Simulation summary

At the r²SCAN with HSE06 band edges level, a Ga self-interstitial in cubic Al1 Ga3 P4 [P4̄3m] (in the growth regime where the defect forms most readily) (remark: further charges may be stable) shows a formation energy at the VBM for charge state +3 of 0.66 eV.